* rock-salt lead(II) telluride: OFR2 C<sub>33</sub> 124 GPa, C<sub>44</sub> 15.2 GPa, C<sub>66</sub> 15.2 GPa [experiment: C44 = 13.43 GPa (single crystal, 303.2 K)]
* eta-Ti<sub>4</sub>Ni<sub>2</sub>O: r2SCANh C<sub>33</sub> 318 GPa, C<sub>44</sub> 116 GPa, C<sub>66</sub> 116 GPa
* skutterudite CeOs<sub>4</sub>P<sub>12</sub>: vdW-DF3-opt2 C<sub>33</sub> 349 GPa, C<sub>44</sub> 118 GPa, C<sub>66</sub> 118 GPa
* orthorhombic Mo<sub>2</sub>BC (molybdenum borocarbide) (space group No. 63): PBE+D3 C<sub>33</sub> 593 GPa, C<sub>44</sub> 183 GPa, C<sub>66</sub> 188 GPa
* rock-salt ytterbium arsenide: OFR2 C<sub>33</sub> 167 GPa, C<sub>44</sub> 21.4 GPa, C<sub>66</sub> 21.4 GPa [experiment: C44 = 47 GPa (NaCl structure, single crystal, Brillouin scattering)]
* bcc potassium metal: HSE06 C<sub>33</sub> 4.0 GPa, C<sub>44</sub> 2.7 GPa, C<sub>66</sub> 2.7 GPa [experiment: C44 = 1.9 GPa (bcc, 298 K)]
* monoclinic MnSiO<sub>3</sub> (manganese metasilicate) (space group No. 14): HSE06+D3 (remark: D3 may have made this false; near a switch in D3) C<sub>33</sub> 142 GPa, C<sub>44</sub> 58.4 GPa, C<sub>66</sub> 58.9 GPa
* ZnAl2O4 spinel (space group Fd-3m): rev-vdW-DF2 C<sub>33</sub> 284 GPa, C<sub>44</sub> 140 GPa, C<sub>66</sub> 140 GPa [experiment: C44 = 139 GPa (spinel, single crystal, 298 K, Brillouin scattering)]